Simulation summary

Q: What does HSE06+D3 give for Cs₂AgCuTeS (P2/m)?
A: The calculated smallest direct band-gap energy Eg,dir is 1.80 eV, the calculated Eg (with SOC) is 1.60 eV, the crystallographic density Dx is 5.97 g cm⁻³ and the energy relative to the most stable decomposition products is 85 meV atom⁻¹.

Q: What does DFT (r2SCAN) give for CoPtGe₂ (P2₁/m)?
A: The calculated energy gap is 0.0 eV.

Task: estimate the DFT (r2SCAN) result for Mg₂NBr (Pna2₁).
Answer: shear modulus G 27 GPa and modulus of elasticity 70 GPa

Q: What does HSEsol give for Ba₁₆CuAl₆NbSb₈S₄₀ (P1)?
A: The calculated energy gap is 1.5 eV.